crystal  symmetry  system  measured  theory  remark  result
Hg5SSe4  R3m  (11-20) facet, 6.5 Å slab  -  DFT (PBEsol)  -  ⟨d_NN⟩ 2.576 angstrom; z_max − z_min of the slab's atomic positions 4.713 angstrom; minimum nearest-neighbour distance 2.476 angstrom
AlN2Y  P3m1  (11-20) facet, 6.9 Å slab  -  DFT (PBE)  doubtful: it includes the strain energy of another functional's geometry  surface energy 0.7 J/m²
Cd2SSe  P3m1  -  -  Stillinger-Weber (force field)  -  mean atomic volume 26 Å3/atom
diamond cubic Si  -  (0 0 1) facet, 8.2-Å-thick slab passivated with hydrogen  bulk Si (Fd-3m): band gap 1.11 eV (298 K)  HSE06@PBE  -  calculated energy gap 2.2 eV